Calculated properties

Calculations on cubic ZrHfSrCaO6 (F-43m) with PBEsol yield a calculated smallest direct gap of 3.505 eV.